[DFT-PBEsol] Li2O4SiSr in No. 152, under an applied pressure of 5 GPa: volumetric change = -4.646 %
[DFT-PBE] O4SiTi in No. 109, under an applied pressure of 3 GPa: volumetric change = -1.290 %
[DFT-PBEsol] HfSe4Zr in No. 119, under an applied pressure of 3 GPa: volumetric change = -6.775 %
[DFT-PBE] Cd3Hg2Te5 in R3m, at 1.5 GPa: volumetric change = -3.839 %
[DFT-PBEsol] La2MnHfO6 in P4/mmm, at 6 GPa: volumetric change = -3.083 %
[r2SCAN+rVV10] Al4Ga2N3Sb3 in No. 156, under an applied pressure of 2 GPa: volumetric change = -2.719 %
[PBE+D3(BJ)] AsFRe in No. 187, under an applied pressure of 1.5 GPa: volumetric change = -1.854 %
[DFT-PBEsol] hcp Cu, under an applied pressure of 9 GPa: volumetric change = -4.740 %
[DFT-PBEsol] Pb2SeTe in R-3m, at 1 GPa: volumetric change = -1.932 %
[DFT-PBE] Ga3PSb2 in No. 156, under an applied pressure of 1.5 GPa: volumetric change = -2.653 %
[DFT-PBE] CSi3 in No. 115, under an applied pressure of 9 GPa: volumetric change = -6.217 %
[DFT-PBEsol] N3Nb2V in No. 164, under an applied pressure of 6 GPa: volumetric change = -1.728 %
[DFT-PBEsol] GeO6PbTi2 in No. 123, under an applied pressure of 20 GPa: volumetric change = -8.252 %
[PBE+D3(BJ)] S in P3221, at 1.5 GPa: volumetric change = -10.33 %
[DFT-PBEsol] Co3GeMoSi3 in No. 146, under an applied pressure of 4 GPa: volumetric change = -1.889 %
[DFT-r2SCAN] Ge2Se3Sn2Te in No. 123, under an applied pressure of 0.5 GPa: volumetric change = -0.920 %